DFT results

* ordered In0.125Al0.875N (space group Cm), Ni-for-Al substitution, an ordered alloy, on the 2a site with 4 N neighbours at a mean 1.91 Å, with chemical potentials relative to the elements of -0.6 eV for Ni and -3.06 eV for Al: r2SCAN with HSE06 band edges (remark: not converged with the cell's size; not checked against measurements) ΔE_f(q = +2) with the Fermi energy at the VBM 1.74 eV
* corundum-type Ga2O3, B-for-Ga substitution, in the growth that favours it most, with chemical potentials relative to the elements of -1.53 eV for B and -0.17 eV for Ga: r2SCAN with HSE06 band edges (remark: not checked against measurements) ΔE_f(q = +3) with the Fermi energy at the VBM -0.98 eV, ΔE_f(q = 0) with the Fermi energy at the VBM 1.75 eV, defect formation energy at mid-gap 1.75 eV
* corundum (Al2O3), K interstitial defect, in the growth that favours it most, with chemical potentials relative to the elements of -0.57 eV for K: r2SCAN with HSE06 band edges + a polaron self-interaction correction (remark: a lower state may be missing; not checked against measurements) ΔE_f(q = 0) with the Fermi energy at the VBM 12.62 eV
* monoclinic ZrO2 (space group P2_1/c), Pb-for-Zr substitution, in the growth that favours it most, with chemical potentials relative to the elements of -1.39 eV for Pb and -9.04 eV for Zr: r2SCAN with HSE06 band edges (remark: not checked against measurements) ΔE_f(q = 0) with the Fermi energy at the VBM 1.14 eV, ΔE_f(q = -1) with the Fermi energy at the VBM 4.29 eV, ΔE_f(q = -2) with the Fermi energy at the VBM 7.20 eV, defect formation energy at mid-gap 1.14 eV
* 3R-InSe, B-for-Se substitution, on the 3a site with 3 In neighbours at a mean 2.65 Å, in the growth that favours it most, with chemical potentials relative to the elements of 0 eV for B and -1.31 eV for Se: r2SCAN+rVV10 with HSE06 band edges (remark: not checked against measurements) ΔE_f(q = +1) with the Fermi energy at the VBM 4.09 eV, ΔE_f(q = 0) with the Fermi energy at the VBM 3.25 eV, ΔE_f(q = -1) with the Fermi energy at the VBM 3.63 eV, ΔE_f(q = -2) with the Fermi energy at the VBM 5.30 eV, defect formation energy at mid-gap 3.05 eV
* monoclinic HfO2 (space group P2_1/c), Na-for-Hf substitution, in the growth that favours it most, with chemical potentials relative to the elements of -2.29 eV for Na and -9.21 eV for Hf: r2SCAN with HSE06 band edges (remark: not checked against measurements) ΔE_f(q = -1) with the Fermi energy at the VBM 6.20 eV, ΔE_f(q = -3) with the Fermi energy at the VBM 9.08 eV, defect formation energy at mid-gap 0.55 eV
* O3 W1 (space group P2_1/c), P-for-W substitution, in the growth that favours it most, with chemical potentials relative to the elements of -5.31 eV for P and -5.96 eV for W: r2SCAN with HSE06 band edges (remark: not checked against measurements) ΔE_f(q = +3) with the Fermi energy at the VBM -0.81 eV, ΔE_f(q = +2) with the Fermi energy at the VBM 0.03 eV, ΔE_f(q = +1) with the Fermi energy at the VBM 1.71 eV, ΔE_f(q = 0) with the Fermi energy at the VBM 3.94 eV, ΔE_f(q = -1) with the Fermi energy at the VBM 5.00 eV, defect formation energy at mid-gap 3.13 eV
* alpha-GeTe (space group R3m), interstitial Zn, in the growth that favours it most, with chemical potentials relative to the elements of -0.98 eV for Zn: r2SCAN+rVV10 with HSE06 band edges (remark: a lower state may be missing; not checked against measurements) ΔE_f(q = +2) with the Fermi energy at the VBM 1.69 eV, ΔE_f(q = +1) with the Fermi energy at the VBM 2.31 eV, ΔE_f(q = 0) with the Fermi energy at the VBM 2.55 eV
* ordered Hf0.5Zr0.5O2 (space group P-1), C-for-O substitution, an ordered alloy, on the 2i site with 1 Hf + 2 Zr + 1 O neighbours at a mean 2.20 Å, with the pure elements as reservoirs: HSE06 (remark: not checked against measurements) ΔE_f(q = 0) with the Fermi energy at the VBM 9.20 eV, ΔE_f(q = -1) with the Fermi energy at the VBM 12.46 eV, ΔE_f(q = -2) with the Fermi energy at the VBM 15.88 eV
* Al3 N4 Y1 (space group Cm), Cu-for-Al substitution, an ordered alloy, on the 2a site with 4 N neighbours at a mean 1.96 Å, in the growth that favours it most, with chemical potentials relative to the elements of 0 eV for Cu and -2.23 eV for Al: r2SCAN with HSE06 band edges (remark: the host itself is unstable; the chemical potentials are unsure; not checked against measurements) ΔE_f(q = +3) with the Fermi energy at the VBM 0.96 eV, ΔE_f(q = +2) with the Fermi energy at the VBM 2.07 eV, ΔE_f(q = 0) with the Fermi energy at the VBM 3.20 eV, ΔE_f(q = -1) with the Fermi energy at the VBM 4.29 eV, ΔE_f(q = -2) with the Fermi energy at the VBM 6.59 eV, defect formation energy at mid-gap 2.44 eV
* ordered Ga0.125Al0.875N (space group Cm), Si-for-N substitution, an ordered alloy, on the 2a site with 3 Al + 1 Ga neighbours at a mean 1.91 Å, in the growth that favours it most, with chemical potentials relative to the elements of -1.24 eV for Si and -1.3 eV for N: r2SCAN with HSE06 band edges (remark: not checked against measurements) ΔE_f(q = +2) with the Fermi energy at the VBM 5.15 eV, ΔE_f(q = +1) with the Fermi energy at the VBM 6.63 eV, ΔE_f(q = -1) with the Fermi energy at the VBM 11.65 eV
* alpha-quartz GeO2 (space group P3121), Hf on Ge's site, in the growth that favours it most, with chemical potentials relative to the elements of -6.41 eV for Hf and 0 eV for Ge: r2SCAN with HSE06 band edges (remark: an unsure finite-size correction; not checked against measurements) ΔE_f(q = +4) with the Fermi energy at the VBM -0.35 eV
* ordered Sc0.125Al0.875N (space group Cm), Ni-for-Sc substitution, an ordered alloy, in the growth that favours it most, with chemical potentials relative to the elements of 0 eV for Ni and -3.33 eV for Sc: r2SCAN with HSE06 band edges (remark: the host itself is unstable; the chemical potentials are unsure; an unsure finite-size correction; not checked against measurements) ΔE_f(q = -3) with the Fermi energy at the VBM 14.95 eV
* 2H-MoSe2 (space group P63/mmc), As on Se's site, in the growth that favours it most, with chemical potentials relative to the elements of -0.19 eV for As and -0.87 eV for Se: r2SCAN+rVV10 with HSE06 band edges (remark: not checked against measurements) ΔE_f(q = -1) with the Fermi energy at the VBM 1.11 eV, defect formation energy at mid-gap 0.42 eV
* Pb2ZrTiO6 (space group R3m), La on Pb's site, on the 3a site with 9 O neighbours at a mean 2.77 Å, in the growth that favours it most, with chemical potentials relative to the elements of -6.03 eV for La and 0 eV for Pb: r2SCAN with HSE06 band edges (remark: not checked against measurements) ΔE_f(q = +1) with the Fermi energy at the VBM -2.02 eV, defect formation energy at mid-gap -0.08 eV
* ferroelectric LiTaO3 (space group R3c), La-for-Ta substitution, in the growth that favours it most, with chemical potentials relative to the elements of -8.2 eV for La and -8.51 eV for Ta: r2SCAN with HSE06 band edges (remark: not converged with the cell's size; not checked against measurements) ΔE_f(q = +3) with the Fermi energy at the VBM 1.44 eV, ΔE_f(q = +2) with the Fermi energy at the VBM 2.45 eV, ΔE_f(q = +1) with the Fermi energy at the VBM 4.11 eV, ΔE_f(q = 0) with the Fermi energy at the VBM 5.35 eV, ΔE_f(q = -2) with the Fermi energy at the VBM 8.05 eV, defect formation energy at mid-gap 2.61 eV